Relaxed structures from a DFT study of Zn on Ga's site at the threading edge (a-type) dislocation in GaN (P63mc)

They can include metastable forms and reference structures, such as a clean host or a free molecule. Learned potentials proposed many of the starting structures, and made any amorphous part.

The defect in the dipole's cell (Ga339N340Zn, charge +1), relaxed in r2SCAN:
680
Lattice="27.1054 0 -0.0001 1.511 27.6512 -0.0001 0 0 10.3674" pbc="T T T"
Ga 16.188 1.616 -0.001
Ga 19.522 1.558 -0.001
Ga 17.972 9.799 0.001
Ga 21.075 9.764 0
Ga 24.169 9.844 -0.001
Ga 14.908 9.942 0
Ga 11.894 10.133 -0.001
Ga 19.518 12.529 0.003
Ga 22.582 12.553 0.001
Ga 16.495 12.687 0.002
Ga 13.5 12.898 0
Ga 21.039 15.237 0
Ga 18.054 15.409 0.001
Ga 15.079 15.665 0.004
Ga 12.08 15.867 0.002
Ga 9.046 16.018 0
Ga 16.736 18.418 0.01
Ga 25.322 18.482 0.001
Ga 13.704 18.609 0.005
Ga 1.265 18.688 0
Ga 4.374 18.799 -0.001
Ga 7.506 18.818 0
Ga 10.625 18.75 0.002
Ga 18.885 21.112 -0.001
Ga 23.192 21.139 0.012
Ga 9.119 21.544 -0.001
Ga 12.343 21.451 0
Ga 21.042 23.714 0.008
Ga 17.533 23.899 0.007
Ga 24.544 23.921 0.008
Ga 14.146 24.081 0.002
Ga 27.948 24.105 -0.001
Ga 10.809 24.229 0
Ga 19.348 26.501 0.002
Ga 22.723 26.504 0.001
Ga 15.942 26.664 0.003
Ga 26.142 26.67 0.002
Ga 2.444 26.844 -0.001
Ga 12.554 26.84 0.001
N 2.095 7.362 1.949
N 5.212 7.8 1.948
N 6.781 7.81 1.949
N 17.975 9.808 1.946
N 21.078 9.77 1.944
N 24.172 9.853 1.942
N 14.906 9.956 1.947
N 11.878 10.15 1.944
N 27.212 10.056 1.94
N 3.035 10.382 1.92
N 8.944 10.423 1.922
N 5.988 10.655 1.897
N 19.522 12.541 1.938
N 22.574 12.565 1.935
N 16.505 12.705 1.944
N 25.58 12.775 1.937
N 13.511 12.922 1.945
N 1.433 13.074 1.934
N 10.534 13.142 1.937
N 4.437 13.3 1.926
N 7.527 13.32 1.927
N 21.029 15.247 1.922
N 18.056 15.422 1.936
N 24.015 15.462 1.929
N 15.092 15.691 1.948
N 26.964 15.791 1.938
N 12.093 15.887 1.944
N 2.881 15.997 1.936
N 9.06 16.037 1.939
N 5.968 16.074 1.937
N 19.611 18.08 1.918
N 22.432 18.061 1.891
N 25.334 18.508 1.94
N 13.7 18.627 1.948
N 1.27 18.701 1.941
N 4.376 18.805 1.943
N 7.51 18.824 1.945
N 10.63 18.761 1.946
N 23.376 21.204 1.924
N 26.556 21.349 1.945
N 19.521 1.533 1.964
N 16.192 1.588 1.965
N 22.859 1.576 1.964
N 12.82 1.743 1.964
N 26.253 1.727 1.963
N 2.562 1.909 1.965
N 9.424 1.924 1.966
N 5.997 2.086 1.972
N 17.88 4.277 1.959
N 21.165 4.263 1.958
N 24.475 4.334 1.959
N 14.585 4.371 1.96
N 0.734 4.495 1.961
N 11.243 4.535 1.962
N 4.17 4.708 1.97
N 7.819 4.727 1.971
N 19.524 7.005 1.952
N 22.735 7.027 1.952
N 16.321 7.072 1.953
N 25.958 7.143 1.952
N 13.12 7.214 1.954
N 9.892 7.415 1.951
N 16.721 18.442 1.952
N 18.754 21.125 1.958
N 15.53 21.305 1.951
N 12.333 21.448 1.954
N 2.667 21.484 1.951
N 9.12 21.538 1.953
N 5.896 21.551 1.952
N 21.032 23.651 1.989
N 17.537 23.864 1.976
N 24.552 23.908 1.972
N 14.148 24.059 1.964
N 27.952 24.082 1.96
N 4.197 24.222 1.959
N 10.814 24.209 1.961
N 7.509 24.267 1.96
N 19.352 26.463 1.973
N 22.715 26.467 1.972
N 15.948 26.63 1.968
N 26.141 26.639 1.966
N 2.443 26.814 1.963
N 12.559 26.812 1.964
N 5.832 26.966 1.965
N 9.183 26.966 1.966
Ga 17.85 0.681 2.592
Ga 21.195 0.681 2.592
Ga 14.473 0.827 2.592
Ga 24.589 0.828 2.592
Ga 0.891 1.002 2.592
Ga 11.085 1.004 2.593
Ga 4.31 1.171 2.589
Ga 7.681 1.172 2.59
Ga 16.215 3.44 2.591
Ga 19.52 3.383 2.591
Ga 22.833 3.425 2.59
Ga 12.88 3.588 2.591
Ga 26.19 3.566 2.59
Ga 2.486 3.751 2.594
Ga 9.498 3.769 2.594
Ga 5.996 3.967 2.595
Ga 17.907 6.121 2.591
Ga 21.136 6.105 2.591
Ga 14.683 6.216 2.591
Ga 24.378 6.175 2.59
Ga 0.533 6.332 2.588
Ga 11.447 6.378 2.589
Ga 3.821 6.533 2.589
Ga 8.174 6.555 2.591
Ga 19.518 8.841 2.594
Ga 16.397 8.911 2.595
Ga 22.653 8.861 2.593
Ga 25.762 8.977 2.593
Ga 13.321 9.057 2.594
Ga 1.703 9.188 2.593
Ga 10.29 9.249 2.594
Ga 4.611 9.557 2.586
Ga 7.378 9.573 2.586
Ga 17.973 11.633 2.597
Ga 21.058 11.592 2.594
Ga 24.137 11.679 2.592
Ga 14.942 11.797 2.595
Ga 27.155 11.896 2.589
Ga 11.945 12 2.591
Ga 3.007 12.202 2.588
Ga 8.972 12.244 2.589
Ga 5.987 12.411 2.588
Ga 19.505 14.342 2.599
Ga 22.582 14.37 2.591
Ga 16.495 14.53 2.595
Ga 25.586 14.602 2.588
Ga 13.524 14.767 2.593
Ga 1.435 14.904 2.588
Ga 10.529 14.973 2.591
Ga 4.444 15.103 2.59
Ga 7.506 15.124 2.591
Ga 21.048 17.009 2.599
Ga 18.047 17.214 2.598
Ga 24.006 17.271 2.578
Ga 15.134 17.532 2.598
Ga 26.923 17.627 2.589
Ga 12.119 17.722 2.593
Ga 2.853 17.818 2.589
Ga 5.949 17.895 2.59
Ga 9.053 17.86 2.591
Ga 16.986 20.266 2.593
Ga 25.057 20.339 2.573
Ga 13.87 20.456 2.59
Ga 28.21 20.523 2.585
Ga 4.302 20.632 2.587
Ga 10.697 20.591 2.589
Ga 7.504 20.653 2.588
Ga 19.198 22.945 2.611
Ga 22.9 22.951 2.601
Ga 15.771 23.132 2.595
Ga 26.314 23.17 2.586
Ga 2.56 23.314 2.587
Ga 12.437 23.282 2.59
Ga 5.864 23.385 2.588
Ga 9.146 23.373 2.589
Ga 21.036 25.564 2.594
Ga 17.606 25.719 2.592
Ga 24.475 25.742 2.593
Ga 14.208 25.898 2.592
Ga 27.887 25.916 2.591
Ga 4.169 26.063 2.589
Ga 7.507 26.111 2.589
Ga 10.838 26.053 2.59
Ga 19.741 19.75 2.693
Zn 22.396 19.784 2.679
N 17.911 6.126 4.544
N 21.129 6.113 4.544
N 14.708 6.216 4.543
N 24.351 6.181 4.542
N 0.451 6.324 4.538
N 11.533 6.365 4.54
N 3.564 6.491 4.518
N 8.437 6.512 4.519
N 19.516 8.84 4.538
N 16.401 8.904 4.538
N 22.645 8.86 4.536
N 13.34 9.043 4.536
N 25.744 8.968 4.533
N 1.664 9.169 4.528
N 10.333 9.225 4.531
N 4.539 9.542 4.498
N 7.454 9.559 4.499
N 17.966 11.627 4.535
N 21.056 11.589 4.533
N 24.142 11.671 4.53
N 14.937 11.783 4.536
N 27.159 11.883 4.529
N 11.942 11.981 4.535
N 3.003 12.197 4.519
N 8.979 12.239 4.522
N 5.989 12.376 4.508
N 19.497 14.341 4.529
N 22.587 14.365 4.522
N 16.492 14.525 4.534
N 25.588 14.598 4.526
N 13.519 14.75 4.538
N 1.44 14.894 4.527
N 10.524 14.962 4.532
N 4.451 15.087 4.524
N 7.5 15.108 4.526
N 21.029 17.005 4.512
N 18.082 17.241 4.523
N 23.978 17.29 4.51
N 15.154 17.522 4.542
N 26.909 17.617 4.531
N 12.125 17.713 4.54
N 2.849 17.811 4.533
N 5.946 17.889 4.534
N 9.051 17.852 4.536
N 20.23 19.86 4.546
N 17.151 20.252 4.544
N 24.91 20.312 4.536
N 13.917 20.454 4.549
N 28.165 20.525 4.543
N 4.288 20.637 4.543
N 10.71 20.592 4.546
N 7.503 20.657 4.544
N 5.862 23.401 4.549
N 17.847 0.701 4.559
N 21.197 0.703 4.559
N 14.473 0.85 4.556
N 24.586 0.855 4.555
N 0.889 1.03 4.556
N 11.087 1.027 4.557
N 4.314 1.204 4.56
N 7.677 1.203 4.561
N 19.52 3.398 4.552
N 22.83 3.444 4.551
N 16.217 3.455 4.552
N 12.888 3.602 4.552
N 26.18 3.586 4.551
N 2.473 3.766 4.558
N 9.513 3.78 4.559
N 5.997 4.026 4.571
N 21.796 19.873 4.562
N 19.215 22.942 4.579
N 22.853 22.97 4.573
N 15.791 23.13 4.563
N 26.292 23.174 4.555
N 2.552 23.331 4.551
N 12.445 23.293 4.554
N 9.147 23.386 4.551
N 21.032 25.585 4.57
N 17.608 25.742 4.56
N 24.467 25.762 4.56
N 14.211 25.918 4.557
N 27.882 25.941 4.555
N 4.17 26.09 4.555
N 7.507 26.133 4.554
N 10.836 26.076 4.556
Ga 4.885 7.717 5.082
Ga 7.111 7.733 5.084
Ga 16.188 1.617 5.183
Ga 19.522 1.559 5.183
Ga 22.863 1.607 5.183
Ga 12.819 1.771 5.183
Ga 26.251 1.756 5.182
Ga 2.558 1.936 5.181
Ga 9.426 1.947 5.182
Ga 5.996 2.122 5.179
Ga 17.881 4.293 5.181
Ga 21.164 4.281 5.18
Ga 14.59 4.386 5.179
Ga 24.469 4.354 5.178
Ga 0.714 4.51 5.176
Ga 11.261 4.546 5.176
Ga 4.124 4.736 5.182
Ga 7.867 4.754 5.182
Ga 19.522 7.01 5.181
Ga 22.722 7.032 5.18
Ga 16.332 7.073 5.18
Ga 25.914 7.144 5.177
Ga 13.165 7.21 5.177
Ga 1.948 7.353 5.176
Ga 10.042 7.403 5.177
Ga 17.972 9.799 5.186
Ga 21.075 9.765 5.185
Ga 24.168 9.845 5.184
Ga 14.908 9.942 5.184
Ga 27.197 10.045 5.181
Ga 11.894 10.133 5.183
Ga 3.013 10.379 5.175
Ga 8.968 10.419 5.176
Ga 5.99 10.578 5.163
Ga 19.518 12.529 5.19
Ga 22.582 12.554 5.187
Ga 16.494 12.686 5.187
Ga 25.59 12.763 5.181
Ga 13.499 12.897 5.184
Ga 1.444 13.061 5.179
Ga 10.526 13.127 5.182
Ga 4.451 13.27 5.179
Ga 7.513 13.29 5.18
Ga 21.038 15.234 5.195
Ga 18.049 15.405 5.194
Ga 24.02 15.46 5.182
Ga 15.077 15.663 5.189
Ga 26.978 15.771 5.181
Ga 12.079 15.866 5.186
Ga 2.893 15.978 5.182
Ga 9.046 16.018 5.184
Ga 5.967 16.06 5.182
Ga 19.637 18.053 5.226
Ga 22.413 18.096 5.203
Ga 16.73 18.415 5.201
Ga 25.319 18.483 5.183
Ga 13.702 18.608 5.191
Ga 1.264 18.688 5.184
Ga 4.373 18.799 5.183
Ga 7.505 18.818 5.184
Ga 10.624 18.75 5.186
Ga 18.82 21.147 5.219
Ga 23.209 21.161 5.196
Ga 15.573 21.295 5.191
Ga 26.493 21.34 5.181
Ga 2.649 21.491 5.181
Ga 9.118 21.543 5.183
Ga 12.341 21.451 5.185
Ga 5.89 21.559 5.182
Ga 21.04 23.718 5.205
Ga 17.526 23.911 5.198
Ga 24.549 23.928 5.193
Ga 14.143 24.082 5.188
Ga 27.949 24.105 5.184
Ga 4.197 24.244 5.182
Ga 10.809 24.229 5.184
Ga 7.506 24.285 5.182
Ga 19.347 26.502 5.187
Ga 22.723 26.505 5.186
Ga 15.941 26.666 5.187
Ga 26.143 26.672 5.186
Ga 2.445 26.844 5.183
Ga 12.553 26.84 5.185
Ga 5.836 26.994 5.181
Ga 9.176 26.992 5.182
N 19.522 1.533 7.148
N 16.192 1.589 7.149
N 22.859 1.576 7.148
N 12.819 1.745 7.148
N 26.252 1.726 7.146
N 2.562 1.91 7.149
N 9.423 1.925 7.15
N 17.881 4.278 7.142
N 21.166 4.264 7.142
N 24.475 4.335 7.142
N 14.585 4.372 7.144
N 0.733 4.495 7.145
N 11.242 4.536 7.146
N 19.524 7.007 7.136
N 22.735 7.028 7.135
N 16.321 7.073 7.137
N 25.958 7.144 7.135
N 13.12 7.214 7.138
N 2.095 7.362 7.133
N 9.892 7.415 7.135
N 5.212 7.799 7.131
N 6.781 7.81 7.132
N 17.976 9.812 7.13
N 21.078 9.774 7.128
N 24.171 9.856 7.126
N 14.906 9.956 7.131
N 11.878 10.149 7.128
N 27.211 10.056 7.124
N 3.035 10.381 7.104
N 8.943 10.423 7.105
N 5.988 10.655 7.08
N 19.525 12.554 7.123
N 22.573 12.576 7.12
N 16.504 12.705 7.128
N 25.581 12.776 7.12
N 13.51 12.92 7.129
N 1.434 13.072 7.117
N 10.534 13.141 7.121
N 4.437 13.299 7.11
N 7.527 13.319 7.111
N 21.035 15.283 7.111
N 18.048 15.428 7.125
N 24.019 15.47 7.113
N 15.087 15.689 7.132
N 26.969 15.788 7.122
N 12.09 15.885 7.128
N 2.883 15.995 7.12
N 9.059 16.036 7.123
N 5.969 16.074 7.121
N 19.573 18.107 7.118
N 22.483 18.121 7.106
N 16.7 18.444 7.137
N 25.356 18.503 7.119
N 13.69 18.625 7.133
N 1.279 18.7 7.124
N 4.38 18.805 7.126
N 7.51 18.824 7.128
N 10.626 18.761 7.13
N 18.596 21.156 7.134
N 23.454 21.177 7.119
N 15.503 21.3 7.141
N 26.57 21.344 7.131
N 12.323 21.449 7.138
N 2.673 21.485 7.133
N 9.117 21.538 7.136
N 5.897 21.552 7.135
N 14.142 24.062 7.148
N 27.953 24.082 7.144
N 4.197 24.223 7.143
N 10.812 24.21 7.145
N 7.508 24.268 7.143
N 26.141 26.638 7.15
N 2.443 26.814 7.146
N 12.557 26.813 7.148
N 5.832 26.967 7.149
N 9.182 26.967 7.149
N 5.997 2.086 7.156
N 4.17 4.708 7.153
N 7.819 4.727 7.154
N 21.029 23.645 7.176
N 17.52 23.886 7.16
N 24.554 23.903 7.155
N 19.351 26.464 7.157
N 22.715 26.465 7.156
N 15.944 26.636 7.151
Ga 19.919 19.934 7.692
Ga 22.151 19.944 7.691
Ga 17.851 0.681 7.776
Ga 21.195 0.679 7.776
Ga 14.472 0.83 7.777
Ga 24.588 0.827 7.776
Ga 0.891 1.002 7.776
Ga 11.085 1.005 7.777
Ga 4.31 1.171 7.773
Ga 7.681 1.173 7.773
Ga 16.216 3.441 7.775
Ga 19.521 3.384 7.775
Ga 22.833 3.425 7.774
Ga 12.88 3.589 7.775
Ga 26.189 3.566 7.774
Ga 2.486 3.752 7.778
Ga 9.498 3.77 7.778
Ga 5.996 3.967 7.779
Ga 17.907 6.122 7.775
Ga 21.136 6.106 7.775
Ga 14.683 6.217 7.774
Ga 24.377 6.175 7.773
Ga 0.533 6.332 7.772
Ga 11.447 6.378 7.773
Ga 3.821 6.533 7.773
Ga 8.174 6.555 7.774
Ga 19.519 8.843 7.778
Ga 16.399 8.913 7.778
Ga 22.652 8.864 7.777
Ga 25.761 8.978 7.776
Ga 13.321 9.057 7.778
Ga 1.703 9.187 7.777
Ga 10.29 9.248 7.778
Ga 4.611 9.556 7.769
Ga 7.378 9.573 7.769
Ga 17.976 11.64 7.78
Ga 21.059 11.598 7.778
Ga 24.135 11.684 7.775
Ga 14.942 11.796 7.778
Ga 27.154 11.896 7.772
Ga 11.944 11.999 7.775
Ga 3.008 12.201 7.771
Ga 8.972 12.244 7.773
Ga 5.987 12.41 7.772
Ga 19.51 14.363 7.78
Ga 22.579 14.386 7.776
Ga 16.495 14.532 7.78
Ga 25.585 14.603 7.771
Ga 13.522 14.766 7.777
Ga 1.437 14.902 7.772
Ga 10.528 14.972 7.775
Ga 4.445 15.102 7.774
Ga 7.506 15.123 7.774
Ga 21.04 17.072 7.769
Ga 18.051 17.238 7.786
Ga 24.021 17.283 7.771
Ga 15.128 17.532 7.781
Ga 26.935 17.623 7.772
Ga 12.114 17.721 7.777
Ga 2.859 17.817 7.774
Ga 5.951 17.894 7.774
Ga 9.051 17.859 7.775
Ga 16.986 20.265 7.79
Ga 25.078 20.317 7.775
Ga 13.861 20.456 7.774
Ga 28.218 20.522 7.768
Ga 4.305 20.631 7.771
Ga 10.693 20.591 7.773
Ga 7.504 20.653 7.772
Ga 19.168 22.929 7.787
Ga 22.907 22.942 7.783
Ga 15.766 23.127 7.773
Ga 26.317 23.163 7.77
Ga 2.562 23.314 7.77
Ga 12.434 23.282 7.773
Ga 5.865 23.386 7.772
Ga 9.145 23.373 7.773
Ga 21.034 25.559 7.778
Ga 17.601 25.727 7.779
Ga 24.474 25.738 7.778
Ga 14.207 25.9 7.776
Ga 27.887 25.915 7.775
Ga 4.169 26.064 7.773
Ga 7.507 26.112 7.773
Ga 10.838 26.054 7.774
N 17.847 0.7 9.743
N 21.197 0.702 9.742
N 14.473 0.849 9.741
N 24.586 0.854 9.739
N 0.888 1.03 9.74
N 11.087 1.027 9.741
N 4.314 1.204 9.744
N 7.677 1.203 9.744
N 19.52 3.398 9.736
N 22.83 3.443 9.735
N 16.217 3.454 9.736
N 12.888 3.602 9.736
N 26.18 3.585 9.735
N 2.473 3.766 9.742
N 9.513 3.78 9.743
N 17.911 6.126 9.728
N 21.129 6.113 9.728
N 14.708 6.216 9.727
N 24.351 6.181 9.726
N 0.451 6.323 9.722
N 11.533 6.365 9.723
N 3.564 6.491 9.702
N 8.438 6.511 9.703
N 19.515 8.839 9.722
N 16.401 8.904 9.721
N 22.645 8.86 9.72
N 13.34 9.043 9.72
N 25.745 8.967 9.716
N 1.664 9.168 9.712
N 10.333 9.225 9.715
N 4.54 9.542 9.681
N 7.454 9.559 9.682
N 17.966 11.626 9.718
N 21.057 11.588 9.716
N 24.143 11.669 9.713
N 14.937 11.783 9.72
N 27.159 11.882 9.713
N 11.943 11.981 9.719
N 3.003 12.196 9.703
N 8.979 12.239 9.705
N 5.989 12.375 9.692
N 19.498 14.339 9.71
N 22.589 14.362 9.706
N 16.493 14.526 9.719
N 25.591 14.595 9.709
N 13.52 14.751 9.722
N 1.442 14.893 9.711
N 10.525 14.962 9.716
N 4.451 15.087 9.708
N 7.5 15.108 9.71
N 21.036 16.999 9.681
N 18.087 17.242 9.717
N 23.99 17.283 9.699
N 15.156 17.522 9.727
N 26.913 17.616 9.716
N 12.126 17.713 9.724
N 2.851 17.811 9.717
N 5.947 17.889 9.718
N 9.051 17.852 9.72
N 20.256 19.85 9.743
N 21.819 19.861 9.733
N 24.921 20.309 9.732
N 13.918 20.454 9.736
N 28.169 20.525 9.728
N 4.29 20.637 9.727
N 10.71 20.592 9.731
N 7.504 20.657 9.728
N 22.853 22.963 9.749
N 15.791 23.132 9.744
N 26.292 23.174 9.738
N 2.552 23.332 9.735
N 12.445 23.294 9.738
N 5.862 23.401 9.733
N 9.148 23.386 9.735
N 17.609 25.738 9.748
N 24.467 25.759 9.744
N 14.212 25.918 9.742
N 27.882 25.941 9.739
N 4.17 26.091 9.739
N 7.507 26.133 9.738
N 10.836 26.076 9.74
N 5.997 4.026 9.755
N 17.157 20.256 9.753
N 19.217 22.935 9.761
N 21.033 25.585 9.754
Ga 4.885 7.717 10.266
Ga 7.112 7.733 10.268
Ga 5.99 10.578 10.347
Ga 19.656 18.088 10.348
Ga 22.863 1.607 10.366
Ga 12.819 1.77 10.366
Ga 26.251 1.756 10.366
Ga 2.558 1.935 10.365
Ga 9.427 1.947 10.365
Ga 5.996 2.122 10.362
Ga 17.881 4.293 10.364
Ga 21.164 4.28 10.364
Ga 14.59 4.386 10.362
Ga 24.469 4.354 10.362
Ga 0.714 4.509 10.359
Ga 11.262 4.546 10.36
Ga 4.124 4.736 10.365
Ga 7.867 4.754 10.366
Ga 19.522 7.009 10.365
Ga 22.722 7.032 10.363
Ga 16.332 7.073 10.364
Ga 25.914 7.144 10.36
Ga 13.165 7.21 10.361
Ga 1.948 7.353 10.36
Ga 10.042 7.403 10.361
Ga 27.197 10.044 10.365
Ga 3.014 10.378 10.359
Ga 8.968 10.419 10.36
Ga 25.591 12.761 10.364
Ga 1.444 13.06 10.362
Ga 10.526 13.127 10.366
Ga 4.452 13.27 10.362
Ga 7.514 13.29 10.363
Ga 24.021 15.458 10.364
Ga 26.979 15.771 10.364
Ga 2.894 15.978 10.366
Ga 5.968 16.06 10.366
Ga 22.416 18.1 10.358
Ga 15.583 21.295 10.362
Ga 26.493 21.34 10.36
Ga 2.65 21.492 10.365
Ga 5.891 21.559 10.366
Ga 4.197 24.244 10.365
Ga 7.507 24.285 10.366
Ga 5.836 26.994 10.365
Ga 9.176 26.992 10.365
